Calculated properties

Crystal, Space group, System, Method, Remark, Result
C19H13BrO3S, P-1, "missing H atom, 2i site, fractional coordinates 0.44, 0.95, 0.29, in equilibrium with the competing phases the host would decompose into", r2SCAN+rVV10 with HSE06 band edges, further charges may be stable, energy of formation for net charge 0 with the electron chemical potential at the VBM 1.14 eV; energy of formation for net charge -1 with the electron chemical potential at the VBM 3.50 eV
ferroelectric orthorhombic HfO2, -, "interstitial Fe, in the growth environment that most promotes this defect", r2SCAN with HSE06 band edges, further charges may be stable, energy of formation for net charge +4 with the electron chemical potential at the VBM -5.34 eV; energy of formation for net charge +3 with the electron chemical potential at the VBM -4.40 eV; energy of formation for net charge +2 with the electron chemical potential at the VBM -2.36 eV; energy of formation for net charge +1 with the electron chemical potential at the VBM 0.65 eV; energy of formation for net charge 0 with the electron chemical potential at the VBM 4.92 eV; energy of formation for net charge -1 with the electron chemical potential at the VBM 9.33 eV
YZnPO, R-3m, "Mg on Y's site, in the growth that favours it most", r2SCAN with HSE06 band edges, -, energy of formation for net charge 0 with the electron chemical potential at the VBM 1.73 eV; energy of formation for net charge -1 with the electron chemical potential at the VBM 1.75 eV
Cs3Al2Sb3, P21/m, "Sb vacancy, site 2e at 0.68 0.25 0.27, in the growth that favours it most", r2SCAN+rVV10 with HSE06 band edges, further charges may be stable, energy of formation for net charge +3 with the electron chemical potential at the VBM 0.53 eV; energy of formation for net charge +2 with the electron chemical potential at the VBM 0.55 eV; energy of formation for net charge +1 with the electron chemical potential at the VBM 0.34 eV